First-principles data

Task: estimate the DFT (LDA) result for Mo1 Se1 Te1 [R3m] ([1$\bar{1}$00]–[0001] shear strain: +1.5%).
Answer: hole mass (harmonic mean over directions) 1.058 m_e

Task: estimate the DFT-PBE result for a sheet of Ge1 Pb3 S1 Se2 Te1 (remark: doubtful).
Answer: hole mass (harmonic mean over directions) 0.206 m_e